Calculations on monoclinic SnCdPbMgTe$_{4}$ (P2/m) with WC (remark: doubtful: it includes the strain energy of another functional's geometry) yield a mixing energy relative to Pb$_{2}$CdSnTe$_{4}$ and Mg$_{2}$CdSnTe$_{4}$ in the P2/m structure of 6.403 meV per atom.